DFT results

1. F-43m ZnTe(110) on R-3m CuInO2(01-12): r²SCAN+rVV10 ideal work of separation 0.86 J/m^2, shortest interatomic distance across the interface 2.04 Å, interface dipole potential 0.53 eV
2. film of trigonal Zr5Te6(11-20) on monoclinic ZrS3(001): r²SCAN+rVV10 with HSE06 band edges (remark: this method failed a lab check: a barrier's change between two metals on one substrate) ΦBn 0.17 eV, ΦBp 1.79 eV
3. I-42m Ag2ZnSnS4(001) on I4/mmm Sr2ZnN2(001): r²SCAN+rVV10 with HSE06 band edges VBO (Ag2ZnSnS4 − Sr2ZnN2) -1.16 eV, CBO (Ag2ZnSnS4 − Sr2ZnN2) -1.45 eV
4. trigonal MgBe2N2(0001)/rhombohedral B6P(0001): r²SCAN+rVV10 with HSE06 band edges VBO (MgBe2N2 − B6P) -3.91 eV, CBO (MgBe2N2 − B6P) -1.68 eV